Calculated properties

LiAuS (space group Fddd)
functional: r2SCAN+rVV10
ρ_calc: 7.01 g/cc
E_compound − E_competing phases: -2 meV per atom
atomisation energy per atom: 3.63 eV per atom

Ca2Si3O8 (space group C2/m, no. 12)
functional: the Bethe-Salpeter equation for an X-ray absorption spectrum (on r2SCAN's bands)
remark: at one of O's 3 sites
Bethe–Salpeter O 1s photoabsorption cross section at the lowest-energy peak: 1.89 Mb

Hf4Al3 (space group P6/mmm, no. 191)
functional: r²SCAN
ρ_calc: 9.90 g/cc
E_compound − E_competing phases: -44 meV per atom
atomisation energy per atom: 5.62 eV per atom
N(EF): 0.33 per eV per atom
measured: density 9.844 g/cm³ (X-ray)

Ni8P3 (space group R-3c, no. 167)
functional: r2SCAN+rVV10, for the best-conducting or the mean polarisation
remark: above a zero of ε1 at 0.85 eV that is too damped to count
lowest plasmon energy for the most conductive or the average polarisation: 22.01 eV